{"compound": "tetragonal GaBAs2", "space_group": "P-4m2", "system": "on the lattice of AlBAs2", "method": "r2SCAN meta-GGA", "c33 [GPa]": 189.7, "c44 [GPa]": 84.72, "VRH Poisson's ratio": 0.197, "polycrystalline longitudinal sound velocity [km s⁻¹]": 6.043, "speed of sound (shear waves, polycrystal) [km s⁻¹]": 3.713, "θ_D^el [K]": 464.4}
{"compound": "orthorhombic VTi2TaO8", "space_group": "Pmmm", "method": "PET-OMat-S (machine-learned potential)", "Voigt–Reuss–Hill shear modulus [GPa]": 84.14, "VRH Young's modulus [GPa]": 221.8, "VRH Poisson's ratio": 0.318, "polycrystalline longitudinal sound velocity [km s⁻¹]": 7.465, "speed of sound (shear waves, polycrystal) [km s⁻¹]": 3.856, "θ_D^el [K]": 575.5}
{"compound": "rhombohedral GeSb2Te4 (GST124)", "space_group": "R3m", "method": "HSE06 hybrid DFT", "computed electronic band gap [eV]": 0.4}
{"compound": "Mo3ReS8", "space_group": "Imm2", "method": "GGA-PBE", "remark": "doubtful: it includes the strain energy of another functional's geometry", "ΔE_f [eV atom⁻¹]": -0.8}
{"compound": "GeTe", "system": "sheet, +1% biaxial strain in its plane", "method": "PBE+SOC", "ionization potential (IP) [eV]": 4.1}
{"compound": "orthorhombic SnZnCdO4", "space_group": "Pmma", "method": "GGA-PBEsol", "remark": "doubtful: it includes the strain energy of another functional's geometry", "ΔE_f [eV atom⁻¹]": -1.5}
{"compound": "monoclinic V2BiLiO7", "space_group": "C2", "system": "+0.8% uniaxial strain along [001]", "method": "GGA-PBEsol", "V/N [A^3/atom]": 14}
{"compound": "MoNbTe4", "system": "ultrathin sheet", "method": "GGA-PBEsol", "mean nearest-neighbour (NN) spacing [Å]": 2.727, "geometric thickness (center to center of the outermost atoms) [Å]": 3.826, "cell length a [Å]": 3.531, "b-axis length [Å]": 6.098, "average Nb-site bond length (6 nearest neighbors) [Å]": 2.775}
{"compound": "L12 scandium trialuminide", "method": "PET-OMat-S (machine-learned potential)", "polycrystalline longitudinal sound velocity [km s⁻¹]": 7.368, "speed of sound (shear waves, polycrystal) [km s⁻¹]": 4.472, "θ_D^el [K]": 568.9}
{"compound": "orthorhombic PbHfSrBaO6", "space_group": "Pmm2", "method": "GGA-PBE", "V/N [A^3/atom]": 15}
{"compound": "tetragonal HfMgN2", "space_group": "I-42d", "method": "GGA-PBEsol", "computed smallest direct gap [eV]": 2.517}
{"compound": "orthorhombic Cu2CsI3", "space_group": "Cmcm", "method": "GGA-PBE", "computed electronic band gap [eV]": 2.1}
{"compound": "monoclinic In4BP5", "space_group": "Cm", "system": "-1% biaxial strain in the (001) plane", "method": "GFN1-xTB (tight binding)", "V/N [A^3/atom]": 23}
{"compound": "rhombohedral Cu4Ni", "space_group": "R-3m", "system": "-2.4% uniaxial strain along [0001]", "method": "WC", "computed electronic band gap [eV]": 0.0, "observed": "unstrained Cu0.8Ni0.2 (alloy): band gap = 0 eV (metallic, no gap)"}
{"compound": "tetragonal SbAl2NP2", "space_group": "I-4m2", "method": "HSE06 hybrid DFT", "computed electronic band gap [eV]": 0.0}
{"compound": "orthorhombic Zn3S2Se", "space_group": "C222", "method": "GGA-PBE", "V/N [A^3/atom]": 19}